When HfZr2NbN4 [R-3m] is calculated with r²SCAN+SOC, the average DOS within approximately ±0.2 eV of the Fermi level is 0.345 states/eV per atom.
When cubic TlPdF₃ [Pm3̄m, cubic] is calculated with HISS, the average DOS within approximately ±0.4 eV of the Fermi level is 0.228 states/eV per atom.
We ran r2SCAN meta-GGA on neutral Al on the In site (Al_{In}) (next to 2 As and 2 P) in orthorhombic In₃Al₃P₂As₄ [C222, orthorhombic] (24-atom cell) and found that its mean outward displacement of first-shell atoms from the defect site is -0.131 Å and its maximum displacement of a host atom from its unrelaxed position is 0.136 Å.
We ran PBE0 on monoclinic BaCuCrTeS₂ [P2₁/m, monoclinic] and found that its largest local spin magnetic moment μ_spin is 3.195 μ_B.